PdCuAuSn [Pmm2], -3.6% isotropic strain within the (100) plane
functional: DFT (r2SCAN)
cell length a: 4.714 Å
b-axis length: 5.774 Å
lattice parameter c: 4.678 Å
theoretical density: 12.67 g cm⁻³
mean NN distance: 2.693 Å
distance from palladium to the closest atom in its first coordination shell: 2.690 Å

Zn₂SnSiO₆ [R3]
functional: DFT (PBE)
mean atomic volume: 10.7 Å³ per atom

CoNi₇Al₈ [Pmmm], +1% isotropic strain within the (001) plane
functional: BLYP
DOS near EF (about ±0.4 eV): 0.468 states/eV per atom
spin polarisation near the Fermi level: -2.75 %
maximum local spin moment: 0.476 μB

Na₂O [Pnma], uniaxial strain ∥ [100]: +2%
functional: DFT (PBE)
cell length a: 6.249 Å
b-axis length: 3.741 Å
lattice parameter c: 7.102 Å
theoretical density: 2.479 g cm⁻³
mean NN distance: 2.371 Å
distance from sodium to the closest atom in its first coordination shell: 2.361 Å
experimental value: unstrained Na2O (fluorite, Fm-3m): density = 2.39 g/cm³ (X-ray)